Simulation summary

We ran PBEsol on rescaled r2SCAN geometries on an unsupported 1.15-nm-thick nanosheet with (111) faces, made of aluminum (Fm-3m, no. 225) (5-atomic-layer slab, ordered N adsorption on the top side at a coverage of 7.3 × 10¹⁴ atoms/cm²) (remark: not checked against measurements) and found that its surface binding energy per adsorbed N atom with respect to ½ N2 (negative if favourable, not ZPE-corrected) is -1.39 eV.
We ran RPBE on rescaled r2SCAN geometries on an unsupported 1.9-nm-thick nanosheet with (110) faces, made of ruthenium aluminide (Pm-3m, no. 221) (9-atomic-layer slab, ordered N adsorption on the top side at a coverage of 7.9 × 10¹⁴ atoms/cm²) (remark: not checked against measurements) and found that its surface binding energy per adsorbed N atom with respect to ½ N2 (negative if favourable, not ZPE-corrected) is 0.17 eV.
We ran PBEsol on rescaled r2SCAN geometries on an unsupported 1.23-nm-thick nanosheet with (111) faces, made of cobalt disilicide (Fm-3m, no. 225) (12 atomic planes, both surfaces ending in Si 0.77 Å above the adjacent Co plane as cut, ordered N overlayer adsorbed on the upper surface at a coverage of 8.2 atoms nm⁻²) (remark: not checked against measurements) and found that its surface binding energy per adsorbed N atom with respect to ½ N2 (negative if favourable, not ZPE-corrected) is 1.01 eV.
We ran DFT (r2SCAN) on a free-standing 0.57 nm thick (110) film of CuAl2 (I4/mcm) (5 atomic layers, both faces Al-terminated and cut 1.35 Å above the next Al layer, with 4.9 N atoms/nm² adsorbed in an ordered layer on the top face) (remark: not checked against measurements) and found that its surface binding energy per adsorbed N atom with respect to ½ N2 (negative if favourable, not ZPE-corrected) is -0.96 eV.
We ran DFT-PBEsol on an unsupported 0.8-nm-thick nanosheet with (110) faces, made of cobalt aluminide (Pm-3m, no. 221) (4-atomic-layer slab, ordered N adsorption on the top side at a coverage of 8.9 × 10¹⁴ atoms/cm²) (remark: not checked against measurements; the adsorbed layer is unstable against desorbing as molecules) and found that its surface binding energy per adsorbed N atom with respect to ½ N2 (negative if favourable, not ZPE-corrected) is 0.01 eV.
When an unsupported 0.61-nm-thick nanosheet with (110) faces, made of nickel monoaluminide (Pm-3m, no. 221) (3-atomic-layer slab, ordered N adsorption on the top side at a coverage of 8.6 × 10¹⁴ atoms/cm²) is calculated with RPBE on rescaled r2SCAN geometries (remark: not checked against measurements), the surface binding energy per adsorbed N atom with respect to ½ N2 (negative if favourable, not ZPE-corrected) is 0.62 eV.
When an unsupported 0.68-nm-thick nanosheet with (110) faces, made of tungsten disilicide (I4/mmm, no. 139) (3-atomic-layer slab, ordered N adsorption on the top side at a coverage of 5.6 × 10¹⁴ atoms/cm²) is calculated with DFT (r2SCAN) (remark: not checked against measurements), the surface binding energy per adsorbed N atom with respect to ½ N2 (negative if favourable, not ZPE-corrected) is -0.48 eV.
When an unsupported 1.78-nm-thick nanosheet with (111) faces, made of iridium (Fm-3m, no. 225) (8-atomic-layer slab, ordered N adsorption on the top side at a coverage of 7.8 × 10¹⁴ atoms/cm²) is calculated with DFT (r2SCAN) (remark: not checked against measurements; the adsorbed layer is unstable against desorbing as molecules), the surface binding energy per adsorbed N atom with respect to ½ N2 (negative if favourable, not ZPE-corrected) is 0.25 eV.